[PBEsol] ordered Sn0.75Si0.25O2 [P2]: mean atomic volume = 10.8 A^3/atom
[PBEsol] TaPdGe [P4/nmm]: density of electronic states g(E) within roughly 0.2 eV on either side of the Fermi level = 0.636 states/eV per atom
[PET-OMat-S (machine-learned potential)] Ta2NS [Amm2]: lowest zone-center optical phonon frequency (negative if imaginary) = -35.53 cm-1
[GFN1-xTB (tight binding)] SnSi5C6 [P3m1] (remark: without LO-TO splitting): top zone-centre optical mode = 881 cm-1
[TPSS] GaAlNAs [Cm], ordered, space group Cm, 50% unlike pairs: density of electronic states g(E) within roughly 0.4 eV on either side of the Fermi level = 0.052 states/eV per atom
[PBE+D3(BJ)] BiTaS2Se2 [P3m1], pressurized to 1.5 GPa: calculated VBM–CBM gap = 0.00 eV
[LDA] Pd2AuIn [Fm-3m]: mean atomic volume = 15.9 A^3/atom
[PBE+SOC] PbSiO3 [Pm-3m], (111) biaxial strain, ε = -1.6%: electron effective mass = 0.30 m_0
[LDA] Zn2AsI [R3m]: ΔHf = -0.27 eV/atom
[PBE+D3(BJ)] SbVS4 [P-6m2], ferromagnetic: mean atomic volume = 19.3 A^3/atom
[PET-OMAD-S (machine-learned potential)] ordered In0.5Ga0.5Sb [P3m1]: G_Hill = 21.16 GPa, Young's modulus (Voigt–Reuss–Hill average) = 54.66 GPa, second-order elastic constant C11 = 71.48 GPa, second-order elastic constant C12 = 31.99 GPa, second-order elastic constant C13 = 24.28 GPa, second-order elastic constant C33 = 89.90 GPa
[LDA] InP, (001) in-plane biaxial strain of -4.5%, no out-of-plane cell relaxation: energy relative to the unstrained structure = 54.96 meV/atom, mean in-plane stress σ∥ (positive = tensile) = -8.677 GPa